Simulation summary

[r2SCAN+rVV10] P63/mmc Mg(10-10) on P63/mmc MnTe(10-10), fit 3: smallest cross-interface atomic separation = 2.81 Å, interface dipole Δ = -0.744 eV
[r2SCAN+rVV10] monoclinic SrBi₂O₄(100)/anosovite-type Ta₃N₅(001) interface: interface separation energy = 1.15 J m-2, smallest cross-interface atomic separation = 1.97 Å, interface dipole Δ = -2.09 eV
[r2SCAN+rVV10] orthorhombic Ag₂O₃(110)/rhombohedral CdCN₂(011̄2) interface, lattice match 2: interface separation energy = 1.27 J m-2, smallest cross-interface atomic separation = 1.43 Å, interface dipole Δ = 2.16 eV
[r2SCAN+rVV10 with HSE06 band edges] NaCl-type NaI(100)/cubic ZnSe₂(100): valence-band edge of NaI above that of ZnSe₂ = -1.12 eV, conduction-band edge of NaI above that of ZnSe₂ = 1.69 eV
[r2SCAN+rVV10 with HSE06 band edges] MgCu2-type ZrW₂(110) contact on orthorhombic AlGaN₂(100) [wurtzite (11-20)] (remark: this method failed a lab check: a barrier's change between two metals on one substrate): electron barrier height = 1.52 eV, hole barrier height = 2.87 eV
[r2SCAN+rVV10] D03 Fe₃Si(110)/cubic Fe(110) interface: interface separation energy = 5.41 J m-2, smallest cross-interface atomic separation = 2.40 Å, contact potential difference Φ(Fe₃Si) − Φ(Fe) = -0.233 eV
[r2SCAN+rVV10] Pnma PdGe(011) on P-6m2 WC(10-11): interface separation energy = 2.89 J m-2, smallest cross-interface atomic separation = 2.11 Å, contact potential difference Φ(PdGe) − Φ(WC) = 0.378 eV
[r2SCAN+rVV10 with HSE06 band edges] Sb₂Te₃/GaS heterobilayer (remark: this method failed a lab check: barrier for holes): valence-band edge of GaS above that of Sb₂Te₃ = -1.63 eV
[r2SCAN] Be3Ti on amorphous Al2O3 (remark: a learned potential made the glass): workfunction of the detached gate metal = 3.75 eV, work of adhesion W_ad for rigid separation = 3.01 J m-2
[a dielectric-dependent hybrid+SOC] KTaO₃/Ca₀.₅Pb₀.₅SnO₃ heterojunction, coherently strained to (001)-oriented SrSn₀.₂₅Ti₀.₇₅O₃: valence-band edge of KTaO₃ above that of Ca₀.₅Pb₀.₅SnO₃ = -0.993 eV, calculated band gap E_g of KTaO₃ = 3.82 eV, calculated band gap E_g of Ca₀.₅Pb₀.₅SnO₃ = 3.47 eV
[HSE06+SOC] GaN/AlGaN (Al content 56.25%) heterojunction, coherently strained to (0001)-oriented ZnO (remark: this method failed a lab check: barrier for holes): valence-band edge of GaN above that of Al₀.₅₆₂₅Ga₀.₄₃₇₅N = 0.274 eV
[r2SCAN+rVV10] orthorhombic AuSn₄(010)/half-Heusler ThNiSn(100) interface (remark: this method failed a lab check: work of separation): interface separation energy = 1.78 J m-2
[r2SCAN+rVV10] orthorhombic LaYO₃(110)/tetragonal BaCu₂O₂(100) interface: interface separation energy = 1.24 J m-2, smallest cross-interface atomic separation = 1.99 Å, interface dipole Δ = -0.499 eV
[r2SCAN+rVV10] Cd(0001)/rutile-structured SiO₂(110): interlayer distance at the interface = 2.60 Å
[r2SCAN+rVV10] tetragonal NbTe₄(111)/hexagonal MoS₂(0001) interface: smallest cross-interface atomic separation = 3.32 Å, interface dipole Δ = -0.225 eV
[r2SCAN+rVV10 with HSE06 band edges] 1L-SnS in contact with Ag(110) (remark: this method failed a lab check: a barrier's change between two contacts, against spectra): electron barrier height = 0.723 eV, hole barrier height = 1.41 eV